Ti at the Σ19 symmetric tilt grain boundary of bcc Mo with boundary plane (116) and tilt axis [1-10], one solute atom per 0.61 nm²
functional: r2SCAN
remark: this method missed its lab check
segregation energy at the most stable site, relative to a substitutional site in bulk Mo (negative = favorable segregation): -0.10 eV